DFT results

Task: estimate the r2SCAN+D3(BJ) result for an atomically thin sheet of ordered Sb₂S₀.₅Te₂.₅ in C2/m (2 monolayers).
Answer: VBM depth below vacuum 4.86 eV

Task: estimate the DFT (PBEsol) result for Sn₂Ge₃C(1 0 0) surface in Imm2 (d_slab = 3.9 Å).
Answer: VBM depth below vacuum 4.66 eV

Q: What does r2SCAN meta-GGA give for Y₂PbTe₄(0 0 1) surface in C2/m (d_slab = 20.4 Å)?
A: The VBM depth below vacuum is 5.63 eV.

Task: estimate the rev-vdW-DF2 result for an atomically thin sheet of CdGeBr₄ in C2/m (2 monolayers).
Answer: VBM depth below vacuum 6.71 eV

Task: estimate the r2SCAN+D4 result for CaMg₅As₄(11-20) surface in P-3m1 (d_slab = 6.4 Å).
Answer: VBM depth below vacuum 4.68 eV

Q: What does HISS give for ordered Ga₀.₅Al₀.₅As₀.₅Sb₀.₅(0 1 0) surface in Pmm2 (d_slab = 10.5 Å)?
A: The VBM depth below vacuum is 5.32 eV.

Task: estimate the HSE06 hybrid DFT result for Ag₂GeS₂Te(0 1 0) surface in Imm2 (d_slab = 17.8 Å).
Answer: VBM depth below vacuum 5.55 eV

Q: What does DFT (PBEsol) give for the (11-20) surface of Ba2AuN in R3m (6.0 Å film)?
A: The VBM depth below vacuum is 2.52 eV.